Task: estimate the HISS result for H interstitial in amorphous In-Ga-Zn-O (In:Ga:Zn = 10:1:1) (177-atom model no. 2, E<sub>F</sub> = E<sub>CBM</sub>, chemical potential from ½H<sub>2</sub>) (remark: a learned potential made the glass; not checked against measurements; includes a lasting rearrangement of the glass).
Answer: minimum E<sub>form</sub> over sites (q = -1, hydroxyl next to 2 trapped electrons) 0.54 eV

Q: What does HISS give for O-vacancy defect in low-density a-InGaZnO<sub>4</sub> (4.75 g cm⁻³) (168-atom model no. 1, E<sub>F</sub> = E<sub>CBM</sub>, chemical potential from ½O<sub>2</sub>) (remark: a learned potential made the glass; not checked against measurements)?
A: The formation energy E^f[X^q] of the lowest-energy site, q = +2 is 3.91 eV and the formation energy E^f[X^q] of the lowest-energy site, q = 0 is 2.72 eV.

Task: estimate the HSE06 (relaxed in HSE06) result for oxygen vacancy in amorphous indium–gallium oxide (In:Ga atomic ratio 1:1) (180-atom model no. 7, E<sub>F</sub> = E<sub>CBM</sub>, chemical potential from ½O<sub>2</sub>) (remark: a learned potential made the glass; not checked against measurements).
Answer: formation energy E^f[X^q] of the lowest-energy site, q = 0 2.28 eV

Q: What does DD-PBE0 give for missing oxygen atom in the amorphous In<sub>2</sub>O<sub>3</sub> network (sample mean, E<sub>F</sub> at the conduction-band edge, referenced to ½O<sub>2</sub>) (remark: a learned potential made the glass; not checked against measurements)?
A: The formation energy E^f[X^q] of the lowest-energy site, q = +2 is 1.59 eV and the formation energy E^f[X^q] of the lowest-energy site, q = 0 is 2.26 eV.

Q: What does DFT-HSE06 give for H interstitial in amorphous In-Ga-Zn-O (In:Ga:Zn = 5:1:6) (162-atom model no. 5, E<sub>F</sub> = E<sub>CBM</sub>, chemical potential from ½H<sub>2</sub>) (remark: a learned potential made the glass; not checked against measurements)?
A: The formation energy E^f[X^q] of the lowest-energy site, q = +1 is -1.10 eV and the formation energy at the most stable site in charge state -1 (hydride only at charge -1) is 0.58 eV.

Task: estimate the DFT-r2SCAN result for interstitial H in amorphous In-Ga-Zn oxide (In:Ga:Zn = 3:1:2) (168-atom sample no. 3, Fermi level at the conduction band minimum, against ½H2) (remark: a learned potential made the glass; not checked against measurements; the trap may ionise in a larger cell).
Answer: minimum E<sub>form</sub> over sites (q = -1, hydroxyl next to 2 trapped electrons) 0.30 eV

Task: estimate the DFT-HSE06 result for H interstitial in amorphous In-Ga-Zn-O (In:Ga:Zn = 1:1:2) (162-atom model no. 7, E<sub>F</sub> = E<sub>CBM</sub>, chemical potential from ½H<sub>2</sub>) (remark: a learned potential made the glass; not checked against measurements; corrected for the glass's own relaxation).
Answer: formation energy E^f[X^q] of the lowest-energy site, q = +1 -0.95 eV

Q: What does DFT-r2SCAN give for interstitial H in amorphous Ga2O3 (180-atom sample no. 5, Fermi level at the conduction band minimum, against ½H2) (remark: a learned potential made the glass; not checked against measurements; includes a lasting rearrangement of the glass)?
A: The minimum E<sub>form</sub> over sites (q = -1, hydroxyl next to 2 trapped electrons) is -0.31 eV.

Q: What does DFT-HSE06 give for oxygen vacancy in 4:1:1 amorphous In-Ga-Zn oxide (In:Ga:Zn cation ratio) (sample mean, E<sub>F</sub> at the conduction-band edge, referenced to ½O<sub>2</sub>) (remark: a learned potential made the glass; not checked against measurements)?
A: The formation energy E^f[X^q] of the lowest-energy site, q = +2 is 1.49 eV and the formation energy E^f[X^q] of the lowest-energy site, q = 0 is 2.44 eV.